Simulation summary

We ran MS1 on Pd$_{2}$RaBaO$_{6}$ (#156) and found that its calculated minimum direct energy gap is 2.401 eV.
When AlInPSb (#25) (on the lattice of InGaPSb) is calculated with HSE12s, the calculated minimum direct energy gap is 0.927 eV.